Simulation summary

According to r²SCAN+SOC, Ca2Sb in I4/mmm (remark: The undoped crystal's own electrons and holes change the coefficient by 10 μV/K or more up to 10²⁰ per cm³ at 300 K, up to 10²¹ at 600 K and up to 10²¹ at 900 K, and the second set's often at heavier doping and lower temperature too. Those values, of which some even have their sign reversed, hang on the gap, and on giving electrons and holes the same relaxation time. r2SCAN usually makes a gap too narrow. HSE06 gives these bands a gap of 0.43 eV) has a n_i at 300 K of 1.6e+19 per cm³, a n_i at 600 K of 9.2e+19 per cm³ and a n_i at 900 K of 2e+20 per cm³.
At the r²SCAN+SOC level, Ag2In2SiSe6 in Cc (remark: The undoped crystal's own electrons and holes change the coefficient by 10 μV/K or more up to 10¹⁸ per cm³ at 900 K, and the second set's often at heavier doping and lower temperature too. Those values hang on the gap, and on giving electrons and holes the same relaxation time. r2SCAN usually makes a gap too narrow. HSE06 gives these bands a gap of 1.41 eV) shows a n_i at 600 K of 5.3e+15 per cm³ and a n_i at 900 K of 2.1e+17 per cm³.
According to r²SCAN+SOC, AlAsS3 in C2/m (remark: The undoped crystal's own electrons and holes change the coefficient by 10 μV/K or more up to 10¹⁸ per cm³ at 900 K, and the second set's often at heavier doping and lower temperature too. Those values hang on the gap, and on giving electrons and holes the same relaxation time. r2SCAN usually makes a gap too narrow. HSE06 gives these bands a gap of 1.98 eV) has a n_i at 900 K of 5.4e+16 per cm³.
According to r²SCAN+SOC, Cd3ZnO4 in Pmn21 (remark: The undoped crystal's own electrons and holes change the coefficient by 10 μV/K or more up to 10¹⁸ per cm³ at 300 K, up to 10¹⁹ at 600 K and up to 10²⁰ at 900 K, and the second set's often at heavier doping and lower temperature too. Those values, of which some even have their sign reversed, hang on the gap, and on giving electrons and holes the same relaxation time. r2SCAN usually makes a gap too narrow. HSE06 gives these bands a gap of 1.29 eV) has a n_i at 300 K of 4.3e+16 per cm³, a n_i at 600 K of 1.8e+18 per cm³ and a n_i at 900 K of 8.3e+18 per cm³.